{"formula": "the aqueous cleavage of the Si-O bond of Si(OH)3-OSiH3 (a cluster model of SiO2) by H2O2 (keeping its O-O bond)", "case": "3 further explicit waters, etchant at 1 mol/L, an alternative to the lowest path found, associative path", "xc": "PBE0-D3(BJ)/SMD//B3LYP-D4", "remark": "this method missed its lab check", "overall free-energy barrier ΔG‡ (25 °C, largest climb from the reactants or any earlier minimum) [kJ mol⁻¹]": 96.3}